Simulation summary

Q: What does PBEsol give for a two-dimensional crystal of ordered Sn0.75Ge0.25Se?
A: The energy of mixing from GeSe and SnSe as such sheets is 8.165 meV/atom.